DFT results

At the r2SCAN+U+rVV10 level, Ba2MnCl6 (space group P2_1/c, no. 14) shows a volume of 27.6 Å³ per atom.